Calculated properties

According to DD-PBE0 on HSE06 geometries, interstitial N in wurtzite AlN (space group P63mc) (charge 0, spin 1/2, about Cs symmetry, nucleus: Al with 4 N at 1.84 to 1.88 Å, 2.56 Å from the atom with the most spin, mean of 2 alike) has a quadrupole coupling constant C$_Q$(²⁷Al) of 8.32 MHz and a net spin within the atom's Voronoi cell of 0.022 electrons.
According to r2SCAN on HSE06 geometries, Sb$_\text{Al}$ in α-Al$_2$O$_3$ (charge -3, spin 1/2, about C1 symmetry, nucleus: Al with 6 O at 1.82 to 1.99 Å, 4.65 Å from the atom with the most spin) (remark: this charge is never the stable one) has a quadrupole coupling constant C$_Q$(²⁷Al) of -3.99 MHz and a net spin within the atom's Voronoi cell of 0.008 electrons.